Simulation summary

r²SCAN gives Sc2Sr2O5 (No. 12) a calculated energy band gap of 4.1 eV.
optB88-vdW gives a (100)-oriented slab of Ni2Pt6Nb (film thickness ~11 Å, plane indexed on the ordered lattice, Au replacing the outermost Pt atoms) a calculated energy band gap of 0.0 eV.
PBEsol+DMFT predicts that PdRbF6 (No. 166) has a calculated energy band gap of 0.0 eV.
optB88-vdW gives InBaP (100) (No. 62) (3.8 Å thin film) a calculated energy band gap of 0.5 eV.
HSE gives La4As3N (No. 221) (remark: doubtful: the gap is so narrow that the bands may be crossed or inverted) a calculated energy band gap of 0.1 eV.
r²SCAN gives BiGa2SbO8 (010) (No. 65) (10.0 Å thin film) a calculated energy band gap of 1.0 eV.
HSE predicts that Zn2HgMg3Cd2S8 (No. 5) has a calculated energy band gap of 2.8 eV.
HSEsol gives CuTiHf (100) (No. 129) (7.6 Å thin film) a calculated energy band gap of 0.0 eV.